Simulation summary

TiSi (Cmcm) | r2SCAN | volumetric mass density 4.28 g/cm3 | cohesion energy 5.47 eV/atom | density of states at the Fermi level 0.309 per eV per atom; vs lab value: TiSi (orthorhombic, Pnma): density 4.34 g/cm³ (printed as specific gravity)
InIrTe (P3m1) | r²SCAN+rVV10 | volumetric mass density 10.41 g/cm3 | energy above the convex hull of competing phases 319 meV/atom | cohesion energy 4.25 eV/atom | density of states at the Fermi level 0.66 per eV per atom